## monoclinic CsKBe2Br6 (space group Cm), ε_biax = -0.75% in the (100) plane
SevenNet-l3i5 (machine-learned potential) results
strain energy: 0.286 meV/atom
average of the two in-plane principal stresses (tension taken as positive): -0.177 GPa

## tetragonal Cd2SnSiP4 (space group I-4), ε_biax = +2.4% in the (110) plane
DFT-r2SCAN results
strain energy: 11.33 meV/atom
average of the two in-plane principal stresses (tension taken as positive): 3.178 GPa

## spinel magnesium orthogermanate, biaxially strained by +2% in the (001) plane, cell otherwise fixed
DFT-PBEsol results
strain energy: 9.274 meV/atom
average of the two in-plane principal stresses (tension taken as positive): 7.019 GPa

## rhombohedral NiRhF6 (space group R-3), ε_biax = -2.4% in the (0001) plane
PET-OMat-S (machine-learned potential) results
strain energy: 2.310 meV/atom
average of the two in-plane principal stresses (tension taken as positive): -1.291 GPa